Calculated properties

| compound | space group | case | method | result |
|---|---|---|---|---|
| Co1 Ge1 Sn1 (110) surface | F-43m, cubic | 10.4 Å thick film | optB88-vdW | work function φ 4.48 eV |
| Ge1 Pd3 (010) surface | Pnma, orthorhombic | 7.8 Å thick film | r2SCAN+SOC | electronic density of states near the Fermi level (within about 0.2 eV) 0.464 states/eV per atom |